Simulation summary

Q: What does r²SCAN+D3(BJ) give for VPtSSe3 in Cm, monoclinic?
A: The net magnetic moment μ is 0.17 μB per atom.

Q: What does hybrid DFT (HSE06) give for an Ir(Ca) (q = 0) center in CaIrSn3 in I4mm, tetragonal (25-atom simulation cell)?
A: The electronic density of states near the Fermi level (within about 0.4 eV) is 0.346 states/eV per atom.

Task: estimate the DFT (PBEsol) result for the (110) surface of Fe2Ir in C2/m (5.3 Å film).
Answer: calculated electronic band gap 0.00 eV

Task: estimate the DFT (PBEsol) result for a Sc(W) center in trirutile WV2O6 (sublattice concentration 1/4).
Answer: electronic density of states near the Fermi level (within about 0.4 eV) 0.498 states/eV per atom, degree of spin polarisation around EF 64.13 %, total spin moment per cell 12.8 μB and maximum spin magnetic moment on a single atom 1.291 μB

Q: What does MACE-MPA-0 (machine-learned potential) give for a Ti(Cr) center in Cr2Pt9Cu in P4/mmm, tetragonal (sublattice concentration 1/8)?
A: The substitution energy E_sub is -2.50 eV.

Q: What does TASK give for CeIr2Sn2 in P4/nmm?
A: The net magnetic moment μ is 0.19 μB per atom.

Q: What does DFT (PBEsol) give for K2CaHfSe4 in P2/m, monoclinic?
A: The calculated max. energy gap near EF is 0.809 eV and the calculated occupied-unoccupied gap is 0.809 eV.

Task: estimate the hybrid DFT (HSE06) result for an O(N) center in AcZn2PN4 in I-42m, tetragonal (sublattice concentration 1/16).
Answer: calculated max. energy gap near EF 2.406 eV and calculated occupied-unoccupied gap 0.000 eV

Q: What does DFT (PBEsol) give for Y3Rh2ZnAu2 in Ama2, orthorhombic?
A: The average volume per atom is 19.9 Å3/atom.

Q: What does r²SCAN+SOC give for the (101) facet of Ta2NbAl2 in P4/mbm, tetragonal (d_slab = 12.4 Å)?
A: The electronic density of states near the Fermi level (within about 0.2 eV) is 0.481 states/eV per atom.

Task: estimate the r²SCAN+rVV10 result for ZrSnS3Se in P1.
Answer: lattice constant a 3.686 Å, cell parameter along the b axis 6.487 Å and c 12.55 Å

Q: What does PET-MAD-S 1.6 (machine-learned potential) give for the (10-10) facet of LaPt4Zn2Al in R-3m, rhombohedral (d_slab = 6.2 Å)?
A: The surface energy per unit area is 1.54 J m-2.

Task: estimate the DFT (PBEsol) result for a V(O) (q = 0) center (site 6 of 6) in MgCd3Zn2O6 in Cm, monoclinic (supercell size: 24 atoms, reference: pure elements).
Answer: ΔEf 3.00 eV

Q: What does rev-vdW-DF2 give for a V(Ti) (q = 0) center (site 1 of 3) in Ti5N2 in P-1, triclinic (28-atom simulation cell)?
A: The electronic density of states near the Fermi level (within about 0.4 eV) is 0.861 states/eV per atom.

Task: estimate the DFT (r2SCAN) result for an Al(Fe) (q = 0) center in TaRuFeAl in F-43m, cubic (32-atom simulation cell) (remark: doubtful: the moment doesn't fit the electron count, so bands are partly filled on this k-mesh).
Answer: total spin moment per cell 0.778 μB and maximum spin magnetic moment on a single atom 0.419 μB

Q: What does hybrid DFT (HSE06) give for Y3Ru2Ni in P4/mmm, tetragonal?
A: The electronic density of states near the Fermi level (within about 0.4 eV) is 0.362 states/eV per atom.